Calculated properties

gaseous SiH3(CH2SiMe3), name: (trimethylsilylmethyl)silane
functional: ωB97M-V//ωB97X-D3(BJ)
ΔE_relax (cation, neutral geometry → cation geometry): -0.91 eV

gas-phase reaction Sc(dmap)3 + H2O → Sc(OH)(dmap)2 + Hdmap, dmap: 1-dimethylamino-2-propoxo
functional: transition-state theory on PBE0-D3(BJ)
remark: not checked against measurements; the saddle lies below the separated products; the reactants first form a complex; the barrier from the reactants' complex may be much higher
decadic logarithm of the rate per molecule (s⁻¹) at T = 200 °C with 100 Pa of the co-reactant: 3.2
decadic logarithm of the rate per molecule (s⁻¹) at T = 300 °C with 100 Pa of the co-reactant: 2.9
decadic logarithm of the rate per molecule (s⁻¹) at T = 400 °C with 100 Pa of the co-reactant: 2.7

clean Rh(111) surface after uptake of 1.3 H atoms/nm², reaction 1/2 H2(g) → H(surface), 0.75 nm² cell
functional: rev-vdW-DF2//r2SCAN+rVV10
remark: r2SCAN+rVV10 missed its lab check; its electronic state is in doubt; r2SCAN+rVV10's magnetism here may be an artefact
mean ΔE_rxn from zero up to this coverage: -0.53 eV

hydroxylated monoclinic ZrO2(-111), with 4.5 bridging OH per nm², C atom (in C6H18N3O3Zr; bonded to 2 H, N and O) of the adsorbed product of the step O-Zr(NMe2)3* + O3 → O-Zr(NMe2)2(NMeCH2-OOOH)* (earlier: Zr(NMe2)4 binds at O-H and loses NMe2 as HNMe2), coverage 0.75 per nm²
functional: PBEsol ΔSCF on r2SCAN+rVV10 geometries
remark: its lab check passed, but had no case like this; the product may have lower forms
C 1s XPS peak position on a binding-energy scale zeroed at the adsorbate-free surface's vacuum level and calibrated with one measured line: 291.68 eV

amorphous Ta2O5 with 4.7 OH per nm², reaction O-H* + Ru(chd)(CO)3 → O-Ru(CO)3(chd·H)* (Ru(chd)(CO)3 = tricarbonyl(1,3-cyclohexadiene)ruthenium), 1.27 nm² cell, gas at 10 Pa
functional: transition-state theory on r2SCAN+rVV10
remark: this method missed its lab check on sticking probabilities; one patch of a glass that a learned potential made; the slab has a lower form; with estimated vibrations
Arrhenius parameter Ea for the rate constant from the adsorbed state at 250 °C: 1.35 eV
log10 of the pre-exponential factor for the reaction from the adsorbed state in s⁻¹ at 250 °C: 11.6
log10[k(250 °C)/s⁻¹] for the adsorbed precursor state reacting: -1.5
base-10 logarithm of the per-site forward rate in s⁻¹ at 250 °C, assuming no reverse reaction: -6.0

aqueous reaction H3PO4 + Y(OH)2(OSi(OH)3)(H2O) → Y(OH)2(OP(O)(OH)2)(H2O) + Si(OH)4, undissociated molecules at 1 mol/L in pure water, no explicit solvent
functional: DLPNO-CCSD(T)/CBS//B3LYP-D4 plus ωB97M-V/SMD solvation
remark: checked against only a few measurements
G(products) − G(reactants) at 25 °C: -51.8 kJ/mol

beta-Si3N4 in P63/m, As on N's site, 6h N site, charge +2, As relaxed off the site, like an interstitial beside a vacancy, no free-carrier scattering, 1e20 defects/cm³, averaged over directions
functional: r2SCAN + T-matrix and Boltzmann transport
remark: this method missed its lab check on dopants that give free carriers; the defect's scattering is probably a little low; this method makes the pure crystal's conductivity far too high
lattice thermal conductivity κL at 300 K including only the force-constant perturbation of the defect: 62.2 W/(m·K)

gaseous 1-C4H8⁺, doublet, cation of: 1-butene
functional: ωB97X-D3(BJ)
C-H bond length (min.): 1.085 Å
longest bonded C–H distance: 1.110 Å
smallest carbon-carbon bond distance: 1.412 Å
longest C–C bond distance: 1.519 Å

an N dangling bond (backed by two Si and one Ga) near the interface of Si3N4 on the polar faces of GaN, 1.1 Å into the amorphous Si3N4 from interface 1, the Ga face, (0001), of GaN against Si3N4
functional: r²SCAN
remark: one site in one model; the same calculation in HSE06 missed its lab check
0/-1 CTL relative to the GaN VBM: 1.14 eV

Ni at the Σ3 (112)[1-10] symmetric tilt grain boundary (coherent twin) in bcc Mo, substituting for Mo, 1.37 solute atoms per nm²
functional: PBEsol + Landauer transport
remark: the same calculation in r2SCAN missed its lab check on pure metals' clean boundaries; may not be converged
change in specific resistance relative to the clean grain boundary: 0.039 fΩ m²
AR: 0.688 fΩ m²
mean electron reflection probability: 46.0 %
area-normalized Landauer conductance: 0.6695 ×10¹⁵ S/m²

clean (100) surface of Si0.5Ge0.5 with p(2×2) ordering of buckled dimers, reaction PH3 → PH2* + H*, 1.22 nm² cell, gas at 10 Pa
functional: transition-state theory on HSE06-D3(BJ)//r2SCAN+rVV10
remark: r2SCAN+rVV10 missed its lab check on sticking probabilities; a by-product's leaving isn't counted; a lower path may exist; one random arrangement of the alloy; the product can fall back, so it assumes a further step that takes 1 s
log10 of the net rate per site in s⁻¹ at 150 °C, ignoring competing reactions: 4.2
log10 of the net rate per site in s⁻¹ at 250 °C, ignoring competing reactions: 3.5
log10 of the net rate per site in s⁻¹ at 350 °C, ignoring competing reactions: 2.0
log10 of the net rate per site in s⁻¹ at 450 °C, ignoring competing reactions: 0.2

IGZO in #10, (N_O + Sn_In) complex, Ga and Zn ordered in rows, charge 0, on the O site with 1 Ga at 1.94 Å and 3 In at 2.21 to 2.23 Å and the In site with 6 O at 2.17 to 2.23 Å, atom: N with 1 Ga at 1.92 Å, 1 Sn at 2.09 Å and 2 In at 2.17 to 2.18 Å, part of the defect
functional: PBEsol ΔSCF on r2SCAN geometries
remark: such values missed their lab check
N 1s core-level binding energy shift relative to substitutional N on the O site in charge state -1: 0.45 eV

reactant complex of the gas-phase oxygen transfer Co(CO)3 + N2O → CoO(CO)3 + N2, doublet
functional: r2SCAN-D4//ωB97X-D3(BJ)
remark: not checked against measurements; spin-contaminated
enthalpy relative to the separated reactants at 298 K: -52.5 kJ/mol

a shorted capacitor of wurtzite AlN (0001) between Ta-ended TaC(111) electrodes, 8 cation planes thick, rock-salt TaC strained to fit the film, abrupt single-domain model
functional: TASK on r2SCAN+rVV10 geometries
remark: the same calculation in HSE06 missed its lab check
n-type Schottky barrier with polarisation pointing away from the interface: 3.41 eV
n-type Schottky barrier with polarisation pointing towards the interface: 2.47 eV
Φp (P pointing away from the interface): 2.58 eV
hole barrier height for polarization directed toward the interface: 3.52 eV

surface reaction AlI2(ads) + CuCl(ads) → AlClI2(ads) + Cu(ads) on Al-terminated θ-CuAl2(001)
functional: optB88-vdW//rev-vdW-DF2
remark: the same calculation in rev-vdW-DF2 missed its lab check
activation energy Ea (reference: reactants adsorbed separately): 0.29 eV

bare TiN(100) surface, reaction [C6H6N]* + MoCp2H2 → H* + [C6H6N]MoH(C5H5)2 (MoCp2H2 = bis(cyclopentadienyl)dihydridomolybdenum) at a full inhibitor layer of aniline (bound by aniline → C6H6N* + ½ H2; 4.5 per nm²), 1.78 nm² cell
functional: r2SCAN+rVV10
remark: not checked against measurements; from a constrained structure, not a true saddle; its electronic state is in doubt
transition-state energy relative to the separated reactants: 4.51 eV
barrier height measured from the adsorbed state: 5.05 eV

gallium nitride, point defect B_Ga, net spin 1 μB at charge +1 and 0 μB at charge 0
functional: DD-r2SCAN
remark: such values missed their lab check
Eem for electron capture at q = +1 (vertical, if radiative): 1.92 eV
vertical optical transition energy for hole ionization at q = +1: 1.77 eV

wurtzite InN in P63mc, P on N's site, neutral
functional: PBEsol
remark: the host's gap nearly or wholly closes in this functional
smallest eigenvalue of the on-site force-constant matrix of P: 13.8 eV/Å²
intermediate principal value of the onsite force-constant tensor Φii of the phosphorus atom: 14.0 eV/Å²
on-site force constant of P along the stiffest direction: 14.0 eV/Å²

amorphous HfO2 between W(110) electrodes with 6.2 more O per nm², W atom (bonded to 3 O at 2.06 to 2.27 Å and 5 W at 2.65 to 3.13 Å; in the electrode's outer plane) in a stack
functional: r²SCAN
remark: one small model of the interface; the stack has a lower, rebuilt form
net atomic charge of W from Bader analysis of the ground state: 0.66 e

amorphous phase of In-Ga-Zn-O with 2:2:1 cation stoichiometry, O atom (bonded to 1 In, 2 Ga and 1 Zn; 3.46 Å from the defect) at interstitial H (charge -1; as a hydroxyl; nearest metals Ga at 2.7 Å, Zn at 2.7 Å, In at 2.9 Å, In at 2.9 Å and In at 3.1 Å)
functional: r²SCAN
remark: such values missed their lab check; a learned potential made the glass; metals trap two of the electrons, and in HSE06 such forms are almost never as stable as charge +1
nuclear quadrupole coupling constant C_Q of ¹⁷O: 4.71 MHz
asymmetry parameter of the nuclear quadrupole interaction: 0.82

*CH3NH decomposition to *CH3 + *NH over the Ni/Si-terminated (010) facet of NiSi (lattice constants b < a < c)
functional: RPBE//rev-vdW-DF2
reaction barrier measured from the adsorbed reactant: 1.92 eV

polar orthorhombic (Pca21) ZrO2 with Ti on 6.25% of the cation sites, (001) film at -1% biaxial strain, one quasi-random Zr30Ti2O64 cell
functional: LDA
remark: not checked against measurements
εr^S (static, mean): 25.4
static relative permittivity εr along the film normal at constant strain: 26.7
ε∞ (mean): 5.64
clamped static relative permittivity along a (long axis): 21.9
εb at fixed strain (static): 27.6
εc at fixed strain (static, polar axis): 26.7

isolated neutral C–Br diatomic system, lowest electronic state found, head-on collision, by centre-of-mass energy
functional: scalar-relativistic CCSD(T)
remark: not checked against measurements
turning-point distance for a collision energy of 1 eV: 1.385 Å
turning-point distance for a collision energy of 3 eV: 1.328 Å
turning-point distance for a collision energy of 10 eV: 1.206 Å
turning-point distance for a collision energy of 30 eV: 1.039 Å
turning-point distance for a collision energy of 100 eV: 0.808 Å
turning-point distance for a collision energy of 300 eV: 0.579 Å

ruthenium aluminide in #221, point defect S_Ru
functional: RPBE + defect scattering theory
remark: not checked against measurements
residual resistivity increase per at.% of defects, dilute limit: 12.7 μΩ cm per at.%

α-cristobalite SiO2(101) slab with single (Q3) silanols at a coverage of 4.9 nm⁻², O atom (in a molecule with no bond to the surface; bonded to H and C; accepting 2 H bonds from O, donating an H bond to O) of intact adsorbed BuOH, coverage 0.61 per nm²
functional: PBEsol ΔSCF on r2SCAN+rVV10 geometries
remark: not checked against measurements
core-level O 1s binding-energy shift (relative to O bonded to H and C in gaseous BuOH): 0.11 eV

the reaction CH2C* → CHC* + H* on Si-terminated TaSi2(10-12)
functional: harmonic transition-state theory on rev-vdW-DF2
remark: this method missed its lab check on barriers; the surface itself rearranges
log₁₀ of the forward rate constant kf (s⁻¹) at 200 °C: 2.9
log₁₀ of the forward rate constant kf (s⁻¹) at 300 °C: 4.7
log₁₀ of the forward rate constant kf (s⁻¹) at 400 °C: 6.1
log10 of the site-normalized backward rate constant in s⁻¹ at unit coverages, 300 °C: 4.1

zinc-blende cadmium sulphide in #216, point defect Ti_Cd, in the growth that favours it most, with chemical potentials relative to the elements of -1.74 eV for Ti and 0 eV for Cd
functional: r2SCAN with HSE06 band edges
remark: not checked against measurements
energy of formation for net charge +2 with the electron chemical potential at the VBM: -1.93 eV
energy of formation for net charge +1 with the electron chemical potential at the VBM: -0.76 eV
energy of formation for net charge 0 with the electron chemical potential at the VBM: 1.25 eV
formation energy (EF = Eg/2): 0.18 eV

H2O impurity (one molecule, intact or as two OH) in amorphous 4:1:1 In-Ga-Zn oxide, at a site beside a void where it rests at charge 0 as two hydroxyls, with O bonded to In at 2.29 Å, In at 2.30 Å, In at 2.36 Å, and O bonded to In at 2.16 Å, In at 2.26 Å, In at 2.29 Å, Fermi level at the conduction band minimum, against water vapour
functional: HISS
remark: a learned potential made the glass; not checked against measurements, and a related check on crystals missed; without dispersion; one site in one model; includes a lasting rearrangement of the glass
defect formation energy E^f[X^q] for q = 0: -1.55 eV

FeAl in Pm-3m, slip by 1/2[11-1] on (112)
functional: PBEsol on r2SCAN geometries
remark: not checked against measurements
γus (normal relaxation only): 1176 mJ/m²
generalized stacking fault energy (GSFE) at the end of the slip path, relaxed only normal to the fault plane: 564 mJ/m²

the gas-phase dissociation Ru(dmpd)2⁺ → Ru(dmpd)⁺ + dmpd, dmpd: 2,4-dimethylpentadienyl
functional: ωB97M-V//ωB97X-D3(BJ)
remark: not checked against measurements
energy change on dissociation at 0 K: 3.89 eV

AlAs4In3 in #215, point defect O_As, an ordered alloy
functional: HSE06
minimum O–Al interatomic distance in charge state +1: 1.87 Å
Δr(O) from the lattice site, q = +1: 0.15 Å
minimum O–Al interatomic distance in charge state -1: 1.75 Å
Δr(O) from the lattice site, q = -1: 0.83 Å

cristobalite-like germanium diselenide in #122, point defect Ga_Ge
functional: DD-RSH-CAM
minimum Ga–Se interatomic distance in charge state +1: 2.31 Å
Δr(Ga) from the lattice site, q = +1: 0.81 Å
minimum Ga–Se interatomic distance in charge state -1: 2.41 Å
Δr(Ga) from the lattice site, q = -1: 0.01 Å